DFT results

1. conversion of WCl₅(g) + 5/2 Al(CH₃)₃(g) into W(s) + 5/2 Al(CH₃)Cl₂(g) + 5/2 C₂H₆(g): ωB97M(2) with measured sublimation enthalpies (remark: the same calculation in ωB97M-V missed its lab check) reaction enthalpy at 298 K -6.59 eV
2. reaction Ti(N(CH3)2)4(g) + 1/3 Si3H8(g) → TiSi(s) + 4 CH3NCH2(g) + 10/3 H2(g): ωB97M-V with measured sublimation enthalpies and rev-vdW-DF2's formation energy of the solid (remark: this method missed its lab check) reaction enthalpy at 298 K 3.52 eV
3. the reaction 5 AlH3(N(CH3)3)(g) + 2 NiCp(NO)(g) → Ni2Al3(s) + 2 AlCp(g) + 5 N(CH3)3(g) + 5/2 H2(g) + 2 NH3(g) + 2 H2O(g): ωB97M-V with measured sublimation enthalpies and rev-vdW-DF2's formation energy of the solid (remark: this method missed its lab check) reaction enthalpy at 298 K -10.31 eV
4. reaction Co(iPr-amd)2(g) + 2 SiH4(g) → CoSi2(s) + 4 CH3CCH(g) + 2 CH3CN(g) + 10 H2(g) + N2(g), iPr-amd: N,N'-diisopropylacetamidinate: ωB97M-V with measured sublimation enthalpies and rev-vdW-DF2's formation energy of the solid (remark: this method missed its lab check) reaction enthalpy at 298 K 9.37 eV